Compound & Case & Theory & Remark & Lower-bound estimate of the decadic logarithm of the uptake-rate ratio of TiN(100) to SiO₂ at 150 °C & Lower-bound estimate of the decadic logarithm of the uptake-rate ratio of TiN(100) to SiO₂ at 250 °C & Lower-bound estimate of the decadic logarithm of the uptake-rate ratio of TiN(100) to SiO₂ at 350 °C & Upper limit of log10 of the uptake rate on TiN(100) over that on SiO₂ at 150 °C & Upper limit of log10 of the uptake rate on TiN(100) over that on SiO₂ at 250 °C & Upper limit of log10 of the uptake rate on TiN(100) over that on SiO₂ at 350 °C \\
\hline
bare TiN(100) surface versus an amorphous SiO₂ surface with 4.1 OH per nm² & initial uptake of tricarbonyl(trimethylenemethane)ruthenium after the inhibitor thiophene (100 Pa; a full layer wherever it stays), precursor pressure at the surface 10 Pa & transition-state theory on optB88-vdW//r2SCAN+rVV10 (no better than guessing on published processes) & r2SCAN+rVV10 missed its lab check on sticking probabilities; first steps on ideal surfaces, not a film's selectivity; one patch of a glass that a learned potential made; the limits are for a further step that takes 1 s or no time; the reference surface relaxed to a lower form; the slab has a lower form; this approach missed its lab check on selectivity & 2.8 & -0.2 & -2.0 & 4.6 & 6.3 & 7.2 \\